DFT results

* Al3As3GaP (No. 160): GGA-PBE volume 23 Å^3/atom
* chalcopyrite AgGaS2, (110) slab, slab thickness = 6.1 Å: PBE+D3(BJ) electron affinity 4.1 eV